learned potential, on a structure that it relaxed and DFT didn't predicts that the (131) facet of YNiGe2 (Cmcm) has an adsorption energy of H by a learned potential, which relaxed the structure of -0.06 eV, an adsorption energy of C by a learned potential, which relaxed the structure of 3.11 eV and an adsorption energy of CH3 by a learned potential, which relaxed the structure of 0.63 eV. learned potential, on a structure that it relaxed and DFT didn't gives the (111) facet of GdNi2 (Fd-3m) an adsorption energy of H by a learned potential, which relaxed the structure of -0.83 eV, an adsorption energy of N by a learned potential, which relaxed the structure of -1.45 eV and an adsorption energy of H less that of N by a learned potential, which relaxed the structure of 0.62 eV. learned potential, on a structure that it relaxed and DFT didn't predicts that the (110) facet of half-Heusler TbNiBi has an adsorption energy of H by a learned potential, which relaxed the structure of -0.85 eV, an adsorption energy of CH3 by a learned potential, which relaxed the structure of -0.12 eV and an adsorption energy of H less that of CH3 by a learned potential, which relaxed the structure of -0.73 eV. learned potential, on a structure that it relaxed and DFT didn't gives the (101) surface of NbRh (P4/mmm) an adsorption energy of H by a learned potential, which relaxed the structure of -0.91 eV, an adsorption energy of N by a learned potential, which relaxed the structure of -1.78 eV and an adsorption energy of H less that of N by a learned potential, which relaxed the structure of 0.87 eV. PET-MAD, on a structure that it relaxed and DFT didn't predicts that the (101) facet of MgRhSb (Pnma) has an adsorption energy of H by a learned potential, which relaxed the structure of -0.55 eV, an adsorption energy of CO by a learned potential, which relaxed the structure of -1.70 eV and an adsorption energy of H less that of CO by a learned potential, which relaxed the structure of 1.15 eV. PET-MAD, on a structure that it relaxed and DFT didn't predicts that the (010) facet of Er2MgCo2 (Cmmm) has an adsorption energy of H by a learned potential, which relaxed the structure of -0.90 eV, an adsorption energy of N by a learned potential, which relaxed the structure of -1.22 eV and an adsorption energy of H less that of N by a learned potential, which relaxed the structure of 0.32 eV. PET-MAD, on a structure that it relaxed and DFT didn't gives the (10-10) facet of PtPb (P63/mmc) an adsorption energy of H by a learned potential, which relaxed the structure of -0.49 eV, an adsorption energy of CO by a learned potential, which relaxed the structure of -1.27 eV and an adsorption energy of H less that of CO by a learned potential, which relaxed the structure of 0.78 eV. learned potential, on a structure that it relaxed and DFT didn't gives the (001) facet of LaPb2 (I41/amd) an adsorption energy of H by a learned potential, which relaxed the structure of 0.03 eV, an adsorption energy of N by a learned potential, which relaxed the structure of -0.23 eV and an adsorption energy of H less that of N by a learned potential, which relaxed the structure of 0.25 eV.